Computed values

1. Rb₂Sr₂NpS₆ in C2/m, 237Np Mössbauer effect: r2SCAN+rVV10 isomer shift against NpAl2 (Np) -35 mm/s
2. Na3Np2PuSe6 in C2/m, 237Np Mössbauer spectrum: r2SCAN+rVV10 isomer shift against NpAl2 (Np) 22 mm/s
3. Cs₂NpO₂F₄ in C2/m, 237Np Mössbauer effect: DFT (r2SCAN) isomer shift against NpAl2 (Np) -53 mm/s
4. Cs₅Np₂F₁₂ in P-1, 237Np Mössbauer effect: DFT (r2SCAN) isomer shift against NpAl2 (Np) 15 mm/s
5. RbNpO₂(CO₃) in Pmn2₁, 237Np Mössbauer effect: DFT (r2SCAN) isomer shift against NpAl2 (Np) -18 mm/s
6. Ca₂NpTaN₅ in Cmc2₁, 237Np Mössbauer effect: DFT (r2SCAN) isomer shift against NpAl2 (Np) -48 mm/s
7. KNpB₁₂ in Fm-3m, 237Np Mössbauer effect: DFT (r2SCAN) isomer shift against NpAl2 (Np) 35 mm/s
8. Cs₃NpCl₈ in Cc, 237Np Mössbauer effect: DFT (r2SCAN) isomer shift against NpAl2 (Np) -21 mm/s